Simulation summary

We ran r²SCAN+rVV10 on an isolated slab with 6 metal-atom layers built from bulk ferroelectric Pca21 HfO2 in the (001) orientation (polar axis ∥ c, per 1×2 cell (52 Å²): 2 adsorbed OH⁻ (+P face), 2 adsorbed H⁺ (−P face), 1 Ti_Hf (outermost cation layer, −P face)) (remark: not checked against measurements; sensitive to the arrangement of H; the k-mesh can miss a band edge) and found that its ionisation energy (polarization's positive face) is 6.89 eV, its ionisation energy (polarization's negative face) is 5.83 eV, its electron affinity (polarization's positive face) is 3.29 eV, its electron affinity (polarization's negative face) is 2.23 eV and its calculated band gap (counting any surface states) is 3.60 eV.
When Au_Ga in beta-gallium oxide [C2/m] (lowest-energy configuration for each charge state) is calculated with hybrid DFT (HSE06) (remark: the supercell may bias an open shell's anisotropy; not checked against measurements), the slope of the formation energy with tensile biaxial strain in the (001) plane (charge +1, Fermi level at the valence band top) is -95 meV/% and the slope of the formation energy with tensile strain under uniaxial stress along [100] (charge +1, Fermi level at the valence band top) is 12 meV/%.
When TiRuP [P-62m] (at the r2SCAN equilibrium geometry) is calculated with r²SCAN with spin–orbit coupling, the ballistic conductance per area (across the (0001) plane) is 0.726 ×10¹⁵ S/m², the ballistic conductance per area (across the (10-10) plane) is 0.313 ×10¹⁵ S/m², the ballistic conductance per area (across the (11-20) plane) is 0.310 ×10¹⁵ S/m² and the ballistic conductance per area (across the (10-11) plane) is 0.637 ×10¹⁵ S/m².
We ran r²SCAN+rVV10 on a surface In atom (bonded to 4 O, and to O of the adsorbate; 1.2 Å below the adsorbate-free surface's top heavy atom) beside intact adsorbed RuO4 on bare amorphous InGaZnO4 substrate (θ = 0.86 nm⁻²) (remark: one small patch, and a learned potential made the glass) and found that its shortest bond length In-O is 1.97 Å, its longest bond length In-O is 2.31 Å and its bond length In-O (to the adsorbate) is 2.23 Å.